GaN (0001) slab carrying 0.75 F per top Ga plus 7.6 adsorbed HF per nm², cell area 1.05 nm²; r²SCAN+rVV10 (remark: a rebuilt layer, which a real surface needn't reach; from a provisional projection; the polar slab has an unscreened field); mean ICOHP of the intact back bonds to F, N before the modification (surface Ga bonded to 1 F of the added atoms): -5.23 eV; mean ICOHP of the intact back bonds to F, N after the modification (surface Ga bonded to 1 F of the added atoms): -5.13 eV